Simulation summary

a single H trapped at an O vacancy in amorphous In–Sc–O with an In:Sc cation ratio of 5:1 (E_F at the conduction band edge, referenced to half the total energies of O₂ and H₂) was studied in HSE06 (remark: a learned potential made the glass; not checked against measurements), where its site-to-site variation (standard deviation) of ΔH_f for the defect with charge +1 equals 0.25 eV.

interstitial H in amorphous In-Sn oxide (In:Sn = 5:1) (Fermi level at the conduction band minimum, against ½H2) was studied in r²SCAN (remark: a learned potential made the glass; not checked against measurements; some of its traps are shallow in r2SCAN, and may ionise in a larger cell), where its site-to-site variation (standard deviation) of ΔH_f for the defect with charge -1 equals 0.60 eV.